DFT results

At the optB88-vdW on rev-vdW-DF2 geometries level, an ordered monolayer of the silanetriol C11H27NO3Si (O-H* + R-Si(OH)3 → O-Si(OH)2R* + H2O, R = 11-aminoundecyl) on OH/NH-terminated β-Si3N4(0001) (6.0 and 6.0 nm⁻², respectively) (remark: this kind of calculation missed its lab check; the silanes aren't cross-linked) shows a grafting density σ with the lower energy per molecule (tested at 2 and 4) of 2.00 molecules/nm².